formula  symmetry  case  functional  net Bader charge on In in the ground state [e]  shift in the QTAIM atomic charge of In from its value in the defect-free crystal [e]
bixbyite indium oxide  Ia3̄, cubic  Nb-for-In substitution, charge +2, on the In site with 6 O at 2.13 to 2.23 Å, atom: In with 6 O at 2.15 to 2.32 Å, 3.4 Å from the defect  DFT-r2SCAN  1.94  0.00